Computed values

Q: What does r2SCAN+rVV10 give for an Al atom (in AlCl2; bonded to 2 Cl, and to 2 O of the surface) of the adsorbed product of the step O-H* + AlCl3 → O-AlCl2* + HCl on bixbyite (Ia-3) In2O3 with a hydroxylated (111) face carrying bridging OH at an areal density of 3.4 nm⁻² (at a coverage of 0.56/nm²) (remark: the product may have lower forms)?
A: The minimum bond distance r_min(Al–Cl) is 2.10 Å, the d_max(Al–Cl) is 2.16 Å, the minimum adsorbate–substrate bond length d(Al–O) is 1.75 Å, the longest adsorbate–surface Al–O bond is 1.80 Å and the height above the topmost non-hydrogen atom of the adsorbate-free surface is 1.3 Å.